Within r2SCAN shifted to the HSE06 gap, triclinic RbSb2PO12S2 (P-1, #2) is found to have a refractive index for 589 nm light polarised at an angle of 21° to the b-axis of 1.72, an index of refraction at 589 nm along a principal axis tilted 19° from a of 1.80 and a principal index of refraction at λ = 589 nm with vibration direction 21° from c of 1.80.

monoclinic Zn2CuK3F9 (C2/m, #12) was studied in r2SCAN shifted to the HSE06 gap, where its refractive index along the b axis at 589 nm equals 1.47, its principal index of refraction at λ = 589 nm with vibration direction 31° from c equals 1.47 and its index of refraction at 589 nm along a principal axis tilted 33° from a equals 1.50.